BEEF-vdW run on Ti5C2S (#63), compare: mixture finished: formation energy in BEEF-vdW = -0.870 eV per atom, spread of the formation energy over BEEF-vdW's ensemble = 0.142 eV per atom, spread of the energy above the mixture of its competing phases = 5 meV per atom, share of the ensemble in which it lies below the mixture of its competing phases = 44 %
r2SCAN+U+rVV10 run on delafossite copper(I) ferrite finished: bulk modulus = 165 GPa; vs lab value: bulk modulus = 156 GPa (delafossite, powder, 3rd-order Birch-Murnaghan fit, high-pressure XRD)